* SrCaMg5Ag [Pm]: PET-OMat-S (machine-learned potential) energy of formation -0.1 eV per atom
* tetragonal Co2EuP2 [I4/mmm, tetragonal], (100) face, film thickness 7.6 Å: PBEsol surface energy 1.6 J/m²
* YZnAsO [R-3m], neutral O interstitial, 32-atom cell, from the pure elements: LDA (remark: doubtful: it includes the strain energy of another functional's geometry) defect formation energy -3.0 eV
* Y3C2 [P-3m1]: PET-MAD-S 1.6 (machine-learned potential) energy of formation -0.5 eV per atom
* orthorhombic Al5NiPt2Co2 [Amm2, orthorhombic]: LDA density of states within about 0.4 eV of the Fermi level 0.574 states/eV per atom, spin polarisation near the Fermi level -0.26 %, largest spin moment on one atom 0.049 μB
* tetragonal IrCeGe3 [I4mm, tetragonal], Si on the Ge site (SiGe) (4-fold site), substitution level 1/15: optPBE-vdW (remark: doubtful: it includes the strain energy of another functional's geometry) substitution energy -0.2 eV
* Zr2AuAl2 [P4/mbm], (100) surface, 16.4 Å film: HSE06 work function 3.8 eV
* tetragonal CuThPO [P4/nmm, tetragonal]: r2SCAN+D4 volume 16 Å³ per atom
* Heusler AlCo2Ti [Fm-3m, cubic], Y on the Ti site (YTi), substitution level 1/8: r2SCAN+rVV10 density of states within about 0.4 eV of the Fermi level 0.372 states/eV per atom, spin polarisation near the Fermi level 78.17 %, net spin moment of the cell 7 μB, largest spin moment on one atom 0.771 μB
* orthorhombic FeLa2Ge4 [Amm2, orthorhombic], neutral vacant Ge site (VGe) (site 4 of 4), 35-atom cell, μi = μi(pure element): HSE06 (remark: doubtful: it includes the strain energy of another functional's geometry) defect formation energy 1.2 eV
* hexagonal Al2Ag3Au3 [P-62m, hexagonal], neutral Au antisite on the Ag site (AuAg), periodic cell with 24 atoms: SOGGA density of states within about 0.4 eV of the Fermi level 0.220 states/eV per atom
* monoclinic Cu2NiTi [P21/m, monoclinic]: HSE06 density of states within about 0.2 eV of the Fermi level 0.363 states/eV per atom
* hexagonal Au3Ca3PSb2 [P-62m, hexagonal]: PET-OMat-S (machine-learned potential) bulk modulus 61 GPa
* trigonal U2N3 [P-3m1, trigonal], (0001) face, film thickness 17.0 Å: PBEsol+SOC work function 4.0 eV
* NiSrSi2, (11-20)-oriented film, film thickness ~10 Å, plane indexed on the ordered lattice, Pd replacing the outermost Ni atoms: HSE06 work function 3.4 eV
* tetragonal W2B [I4/mcm, tetragonal], Ga on the W site (GaW), substitution level 1/16: AM05 (remark: doubtful: it includes the strain energy of another functional's geometry) substitution energy 1.3 eV
* monoclinic Cr2CoSe4 [C2/m, monoclinic], (001) face, film thickness 16.3 Å: r2SCAN work function 5.2 eV
* tetragonal PbSiGe6 [I-4, tetragonal]: PBEsol computed band gap 0.0 eV
* monoclinic IrBaSO [P21/m, monoclinic]: mBEEF (remark: doubtful: it includes the strain energy of another functional's geometry) energy of formation -1.4 eV per atom
* tetragonal YMg4Sr3 [P4/mmm, tetragonal], neutral Sr antisite on the Y site (SrY), 32-atom cell, μi = μi(pure element): LDA (remark: doubtful: it includes the strain energy of another functional's geometry) defect formation energy -0.3 eV
* monoclinic Ga4Ge4Te3S [Pm, monoclinic]: rev-vdW-DF2 mean distance from Te to its 3 nearest neighbours 2.680 Å, mean distance from S to its 3 nearest neighbours 2.437 Å
* CaTaNO2 [I4/mcm], neutral Ca-on-Ta antisite, 40-atom cell, from the pure elements: rVV10 (remark: doubtful: it includes the strain energy of another functional's geometry) defect formation energy 6.2 eV
* rutile VO2 [P42/mnm, tetragonal], (100) face, film thickness 4.5 Å: PBEsol+U (remark: doubtful: it includes the strain energy of another functional's geometry) surface energy 0.9 J/m²
* cubic IrNbMg2 [F-43m, cubic], (110) face, film thickness 18.0 Å: r2SCAN computed band gap 0.0 eV